Computed values

Q: What does r2SCAN+rVV10 give for a Hf atom (bonded to 4 N, and to Cu of the surface) of intact adsorbed Hf(NEtMe)4 on bare Cu(111) surface (coverage 0.67 × 10¹⁴ cm⁻²)?
A: The shortest bond length Hf-N is 2.04 Å, the longest bond length Hf-N is 2.14 Å, the bond length Hf-Cu (to the surface) is 3.07 Å and the height above the adsorbate-free surface's top heavy atom is 2.9 Å.